DFT results

Formula & Symmetry & System & Functional & Remark & Result \\
\hline
Ge3SiO8 & Cmmm & - & HSE & - & calculated smallest direct gap 4.269 eV \\
trigonal CoPd & P-3m1, no. 164 & - & PET-OMat-S (machine-learned potential) & not the ground state & formation energy from the elements 0.03 eV per atom \\
Sr2TiSnO6 & P4/mmm & on the lattice of Sr2PbSnO6 & r²SCAN & - & mean nearest-neighbour distance 2.210 Å; average nearest-neighbor distance at the 6-coordinate Ti site 2.048 Å \\
Pd & Fm-3m & - & WC & - & Γ-point frequency of the computational cell's topmost phonon branch 236.4 cm^-1 \\
W3Se5Te & - & two-dimensional (2D) nanosheet & PBE0@PBE & - & calculated E_gap 2.52 eV \\
Li4SrTe2Br2 & P4/mmm & - & PBE+D3(BJ) & - & calculated E_gap 2.29 eV \\
CdZnSeTe & Pmm2 & - & PET-OMat-S+D3(BJ) (machine-learned potential) & - & average volume per atom 28.4 Å^3/atom \\
hexagonal Co6MoNb & P-6m2, no. 187 & -2.25% strain along the [0001] axis, no transverse cell relaxation & GGA-PBE & - & electron spin polarization in an energy window around E_F 8.42 %; strain energy 9.248 meV/atom; uniaxial stress (tension positive) -9.900 GPa \\
trigonal GeReS2Se2 & P3m1, no. 156 & - & rev-vdW-DF2 & - & average volume per atom 20.3 Å^3/atom \\
2H-WSe2 & P63/mmc & -4.5% biaxial strain in the (0001) plane & PBE+D3(BJ) & - & strain perpendicular to the (0001) plane 1.848 % \\
HfSiO4 & F-43m & on the lattice of TiSiO4 & LAK & - & calculated smallest direct gap 4.913 eV \\
orthorhombic Sn3Cu12Sb & Pmm2, no. 25 & (001) in-plane biaxial strain of +1.5% & r²SCAN & - & average volume per atom 14.2 Å^3/atom \\